DFT results

Compound & Symmetry & Case & Theory & Remark & Result \\
\hline
PdCu$_6$Zn & P-6m2, No. 187 & Mn on the Pd site (Mn$_\text{Pd}$), 1/6 substitution & r2SCAN meta-GGA & - & DOS near E$_F$ (about ±0.4 eV) 0.313 states/eV per atom; electron spin polarization in an energy window around E$_F$ -1.07 %; total magnetization of the cell 4.286 μ_B; largest single-site spin moment (m$_{max}$) 4.022 μ_B \\
SrCaLaFe3O9 & P3m1 & - & DFT (PBEsol) & - & DOS near E$_F$ (about ±0.4 eV) 0.327 states/eV per atom; electron spin polarization in an energy window around E$_F$ -52.37 %; largest single-site spin moment (m$_{max}$) 2.664 μ_B \\
Ta$_5$Ga$_2$C$_3$ & R-3m, No. 166 & Li on the Ga site (Li$_\text{Ga}$), 1/8 substitution & DFT (PBEsol) & - & DOS near E$_F$ (about ±0.4 eV) 0.321 states/eV per atom \\
Ag$_4$In & I4/m, No. 87 & Li on the Ag site (Li$_\text{Ag}$), 25% Li substitution & LDA+SOC & - & DOS near E$_F$ (about ±0.4 eV) 0.277 states/eV per atom \\
MoBiO$_4$ & Pnc2, No. 30 & neutral Bi-on-Mo antisite (Bi$_\text{Mo}$), supercell of 24 atoms & DFT (PBEsol) & - & DOS near E$_F$ (about ±0.4 eV) 0.253 states/eV per atom; total magnetization of the cell 0.000 μ_B; largest single-site spin moment (m$_{max}$) 0.000 μ_B \\
Hf$_3$Ti$_3$TeS$_5$Se$_6$ & P31m, No. 157 & near configuration & rVV10 & - & DOS near E$_F$ (about ±0.4 eV) 0.382 states/eV per atom; energy of the pair relative to the two isolated defects -0.052 eV \\
A15 Ta$_3$Sn & - & Cd on the Sn site (Cd$_\text{Sn}$), 12.5% Cd substitution & HSEsol & - & DOS near E$_F$ (about ±0.4 eV) 0.808 states/eV per atom \\
In$_2$GaTe$_3$ & P-3m1, No. 164 & - & DFT (PBEsol) & - & DOS near E$_F$ (about ±0.4 eV) 0.430 states/eV per atom \\
ScVF$_6$ & Fm-3m, No. 225 & neutral vanadium vacancy defect (Va$_\text{V}$), supercell of 32 atoms & WC & - & DOS near E$_F$ (about ±0.4 eV) 0.482 states/eV per atom; electron spin polarization in an energy window around E$_F$ 62.52 %; total magnetization of the cell 3.053 μ_B; largest single-site spin moment (m$_{max}$) 0.968 μ_B \\
W$_3$RhB$_3$ & Cmcm, No. 63 & neutral W vacancy defect (v$_\text{W}$) (15-fold site), supercell of 42 atoms & HSE06 hybrid DFT & - & DOS near E$_F$ (about ±0.4 eV) 0.328 states/eV per atom \\
Zn$_3$Al$_2$Si$_3$N$_8$ & Pm, No. 6 & O on the N site (O$_\text{N}$) (site 6 of 8), 1/16 substitution & DFT (PBEsol) & - & DOS near E$_F$ (about ±0.4 eV) 0.185 states/eV per atom \\
Hf$_2$Zr$_2$WC$_5$ & R3m, No. 160 & Mo on the Hf site (Mo$_\text{Hf}$) (site 2 of 2), 1/6 substitution & r2SCAN+SOC & doubtful: the cells may differ in a second way, such as a distortion that only some of them made, so their differences needn't come from the stated change & DOS near E$_F$ (about ±0.4 eV) 0.245 states/eV per atom \\